DFT results

Crystal, System, Method, Remark, Result
reaction Ru(C2H5)Cp(CO)2* → RuCp(CO)2* + C2H5* on Ru(10-15), -, harmonic transition-state theory on optB88-vdW//rev-vdW-DF2, "the same calculation in rev-vdW-DF2 missed its lab check on barriers; an adsorbate's ring lies on the surface, and has nearly left its metal", "300 °C reverse rate constant per site at unit coverages, log10(k/s⁻¹) -12.6"
reaction AlH(CH3)2* → AlH(CH3)* + CH3* on Al-terminated RuAl(100) precovered with 1.9 dmbd per nm², "1.61 nm² cell, dmbd: 2,3-dimethylbutadiene", harmonic transition-state theory on optB88-vdW//rev-vdW-DF2, the same calculation in rev-vdW-DF2 missed its lab check on clean surfaces' barriers; the program warned about an electronic state, "300 °C reverse rate constant per site at unit coverages, log10(k/s⁻¹) 4.8"
reaction Co(CH3CH(CH3)NCHCNCH(CH3)CH3)* → Co* + CH3CH(CH3)NCHCNCH(CH3)CH3* on Co/Si-terminated CoSi(100) precovered with 12.8 Si per nm², supercell area of 1.56 nm², harmonic transition-state theory on rev-vdW-DF2, "this method missed its lab check on clean surfaces' barriers; the surface itself rearranges; the layer rearranges into a higher form than its reference, and a lower one may exist; the path may rise further; only an estimate, as no saddle converged", "300 °C reverse rate constant per site at unit coverages, log10(k/s⁻¹) 1.5"
reaction Rh(CH2CHCHCH2)(Cp)* + O* → Rh(cyclo[CCHCHCHCH])(CH2CHCHCH2)* + OH* on Rh(211), -, harmonic transition-state theory on optB88-vdW//rev-vdW-DF2, "the same calculation in rev-vdW-DF2 missed its lab check on barriers; an adsorbate's ring lies on the surface, and has nearly left its metal; DFT didn't follow the whole path", "300 °C reverse rate constant per site at unit coverages, log10(k/s⁻¹) -9.3"
CH3CH2I* → CH2CH2I* + H* on Mo(110) already carrying 2.9 × 10¹⁴ (CH3)3CN/cm², supercell area of 1.75 nm², harmonic transition-state theory on optB88-vdW//rev-vdW-DF2, "the same calculation in rev-vdW-DF2 missed its lab check on clean surfaces' barriers; an adsorbed state may be short-lived; the barrier may be too high, as the path starts above the reactants' lowest state; the path may rise further; only an estimate, as no saddle converged; further bonds break past the saddle", "300 °C reverse rate constant per site at unit coverages, log10(k/s⁻¹) 3.9"
BH2OC(CF3)(CHC(CF3)(O))(ads) → BHOC(CF3)(CHC(CF3)(O))(ads) + H(ads) on Ir(100), -, harmonic transition-state theory on rev-vdW-DF2, this method missed its lab check on barriers, "300 °C reverse rate constant per site at unit coverages, log10(k/s⁻¹) 0.7; log10 γ at 300 °C, γ = reaction probability per gas-surface collision 0.0"